Computed values

With PET-OMat-S (machine-learned potential), we obtain for a neutral Sb-on-As antisite (site 5 of 6) in Ga7As6Sb (Cm) (42-atom cell, from the pure elements) a defect formation energy of 0.5 eV.